{"compound": "bare CoSi2(111), ending in a Si-Co-Si trilayer", "system": "Ga atom (bonded to 3 Cl, and to Co of the surface) of intact adsorbed GaCl3, coverage 0.91 per nm²", "method": "r²SCAN+rVV10", "remark": "partly dissociated, with a bond stretched by over 18%; at best metastable, as a reacted form is lower", "minimum Ga–Cl bond length [Å]": 2.13, "distance from Ga to its farthest bonded Cl neighbor [Å]": 2.51, "Ga(adsorbate)-Co(surface) bond distance [Å]": 2.30, "vertical offset Δz from the highest non-H atom of the pre-adsorption surface [Å]": 1.8}